compound, symmetry, case, theory, work function φ [eV], measured
SrRuO3, R-3c, "(10-11) surface, ending in half a plane of SrO over O", r²SCAN, 3.87, "SrRuO3 (perovskite, Pnma): work function = 5.2 eV"